Calculated properties

[DFT (LDA)] CoPt₃Ni₂ [C2/m, No. 12]: density of states N(E) averaged over approximately EF ± 0.2 eV = 1.423 states/eV per atom, DOS spin polarization near EF = -59.24 %, highest spin moment of any atom = 1.764 μB
[DFT-HSE06] SrMg₂Pt [R3m, No. 160], (11-20)-oriented surface, 13.8 Å film (remark: doubtful): density of states N(E) averaged over approximately EF ± 0.2 eV = 0.459 states/eV per atom